Computed values

Sc2Pt3Si2 (space group Pbam, No. 55) by Meep, on r2SCAN → wire-grid polarisation extinction ratio for 365 nm light 34.0 dB, optical transmission through the wire-grid polarizer (WGP) at 365 nm 64 %
TmSc2Bi (space group Cmcm, No. 63) by Meep, on r2SCAN → wire-grid polarisation extinction ratio for 365 nm light 28.6 dB, optical transmission through the wire-grid polarizer (WGP) at 365 nm 65 %
Sm2MnTiO6 (space group P21/c, No. 14) by Meep, on r2SCAN+U with the gap of HSE06 → wire-grid polarisation extinction ratio for 365 nm light 2.7 dB, optical transmission through the wire-grid polarizer (WGP) at 365 nm 91 %
LiLa2RuO6 (space group P21/c, No. 14), gap: G0W0, wavelength: 365, period: 100, width: 30, height: 150 by Meep, on r2SCAN with the gap of VASP's G₀W₀@r2SCAN → wire-grid polarisation extinction ratio for 365 nm light 4.1 dB, optical transmission through the wire-grid polarizer (WGP) at 365 nm 89 %
weberite-type Ba2U2O7 by Meep, on r2SCAN with the gap of HSE06 → wire-grid polarisation extinction ratio for 365 nm light 0.0 dB, optical transmission through the wire-grid polarizer (WGP) at 365 nm 96 %
Ho6ErS8 (space group Fm-3m, No. 225), gap: HSE06, wavelength: 365, period: 100, width: 30, height: 150 by Meep, on PBEsol → wire-grid polarisation extinction ratio for 365 nm light 8.9 dB, optical transmission through the wire-grid polarizer (WGP) at 365 nm 77 %
pseudobrookite cobalt dititanate by Meep, on r2SCAN+U with the gap of HSE06 → wire-grid polarisation extinction ratio for 365 nm light 0.5 dB, optical transmission through the wire-grid polarizer (WGP) at 365 nm 96 %
trirutile Ta2VO6 by Meep, on r2SCAN with the gap of HSE06 → wire-grid polarisation extinction ratio for 365 nm light 4.5 dB, optical transmission through the wire-grid polarizer (WGP) at 365 nm 69 %
bcc iron by Meep, on r2SCAN → wire-grid polarisation extinction ratio for 365 nm light 38.2 dB, optical transmission through the wire-grid polarizer (WGP) at 365 nm 64 %
Hf2AlC MAX phase by Meep, on r2SCAN → wire-grid polarisation extinction ratio for 365 nm light 29.6 dB, optical transmission through the wire-grid polarizer (WGP) at 365 nm 65 %
AlTa7N8 (space group Fm-3m, No. 225) by Meep, on r2SCAN → wire-grid polarisation extinction ratio for 365 nm light 16.7 dB, optical transmission through the wire-grid polarizer (WGP) at 365 nm 63 %
antiperovskite Co3InN by Meep, on r2SCAN → wire-grid polarisation extinction ratio for 365 nm light 28.7 dB, optical transmission through the wire-grid polarizer (WGP) at 365 nm 65 %
CrTiO4(SO4) (space group P1, No. 1) by Meep, on r2SCAN+U with the gap of HSE06 → wire-grid polarisation extinction ratio for 365 nm light 2.5 dB, optical transmission through the wire-grid polarizer (WGP) at 365 nm 91 %
Zr2Ru3Ga9 (space group Cmcm) by Meep, on r2SCAN → wire-grid polarisation extinction ratio for 365 nm light 36.1 dB, optical transmission through the wire-grid polarizer (WGP) at 365 nm 64 %
Ba5V5O14 (space group P-3m1, No. 164), gap: own, wavelength: 365, period: 100, width: 30, height: 150 by Meep, on r2SCAN with the gap of VASP's r2SCAN → wire-grid polarisation extinction ratio for 365 nm light 1.3 dB, optical transmission through the wire-grid polarizer (WGP) at 365 nm 92 %
Hf5Pb2 (space group Cmcm) by Meep, on r2SCAN → wire-grid polarisation extinction ratio for 365 nm light 27.4 dB, optical transmission through the wire-grid polarizer (WGP) at 365 nm 65 %
BaHgIn (space group Imm2, No. 44) by Meep, on r2SCAN → wire-grid polarisation extinction ratio for 365 nm light 25.4 dB, optical transmission through the wire-grid polarizer (WGP) at 365 nm 68 %
GaTa4Te6Se2 (space group Imm2, No. 44) by Meep, on r2SCAN+rVV10 with the gap of HSE06 → wire-grid polarisation extinction ratio for 365 nm light 23.1 dB, optical transmission through the wire-grid polarizer (WGP) at 365 nm 68 %
Ni5O6 (space group C2/m, No. 12), gap: own, wavelength: 365, period: 100, width: 30, height: 150 by Meep, on r2SCAN → wire-grid polarisation extinction ratio for 365 nm light 18.9 dB, optical transmission through the wire-grid polarizer (WGP) at 365 nm 66 %
Sr2CaGe2N2 (space group P21/m, No. 11) by Meep, on r2SCAN → wire-grid polarisation extinction ratio for 365 nm light 16.9 dB, optical transmission through the wire-grid polarizer (WGP) at 365 nm 70 %
HfZnAl2 (space group P4/mmm, No. 123) by Meep, on r2SCAN → wire-grid polarisation extinction ratio for 365 nm light 32.0 dB, optical transmission through the wire-grid polarizer (WGP) at 365 nm 66 %
Bi2TeS5 (space group Cmcm, No. 63), gap: HSE06, wavelength: 365, period: 100, width: 30, height: 150 by an index that was given by hand (remark: with an index that was given by hand) → wire-grid polarisation extinction ratio for 365 nm light 29.1 dB, optical transmission through the wire-grid polarizer (WGP) at 365 nm 66 %, 365 nm refractive index (RI) of the film 2.50, imaginary part of the film's refractive index at 365 nm 2.59
CuMg2V2O8 (space group P21/c, No. 14) by Meep, on r2SCAN+U with the gap of HSE06 → wire-grid polarisation extinction ratio for 365 nm light 0.0 dB, optical transmission through the wire-grid polarizer (WGP) at 365 nm 96 %
Ta2Ga4C5 (space group R-3m, No. 166) by Meep, on r2SCAN → wire-grid polarisation extinction ratio for 365 nm light 23.5 dB, optical transmission through the wire-grid polarizer (WGP) at 365 nm 67 %
Y4N3 (space group R-3m) by Meep, on r2SCAN+rVV10 → wire-grid polarisation extinction ratio for 365 nm light 8.5 dB, optical transmission through the wire-grid polarizer (WGP) at 365 nm 77 %
La4Fe3IrSi4 (space group P-4m2, No. 115) by Meep, on r2SCAN → wire-grid polarisation extinction ratio for 365 nm light 28.2 dB, optical transmission through the wire-grid polarizer (WGP) at 365 nm 65 %
CuPdO2 (space group Pmna, No. 53), gap: own, wavelength: 365, period: 100, width: 30, height: 150 by Meep, on r2SCAN → wire-grid polarisation extinction ratio for 365 nm light 17.5 dB, optical transmission through the wire-grid polarizer (WGP) at 365 nm 68 %
Co2AlO4 (space group Imma) by Meep, on r2SCAN with the gap of HSE06 → wire-grid polarisation extinction ratio for 365 nm light 5.2 dB, optical transmission through the wire-grid polarizer (WGP) at 365 nm 87 %
TbTi2Ga4 (space group I4/mmm, No. 139) by Meep, on r2SCAN → wire-grid polarisation extinction ratio for 365 nm light 30.1 dB, optical transmission through the wire-grid polarizer (WGP) at 365 nm 65 %
HfTi2N (space group C2/m, No. 12) by Meep, on r2SCAN → wire-grid polarisation extinction ratio for 365 nm light 25.9 dB, optical transmission through the wire-grid polarizer (WGP) at 365 nm 65 %
iron(III) antimonate (FeSbO4) (space group Cmmm, No. 65), gap: own, wavelength: 365, period: 100, width: 30, height: 150 by Meep, on r2SCAN+U → wire-grid polarisation extinction ratio for 365 nm light 7.2 dB, optical transmission through the wire-grid polarizer (WGP) at 365 nm 83 %
Nb5Cu4Si4 (space group I4/m, No. 87) by Meep, on r2SCAN → wire-grid polarisation extinction ratio for 365 nm light 33.5 dB, optical transmission through the wire-grid polarizer (WGP) at 365 nm 65 %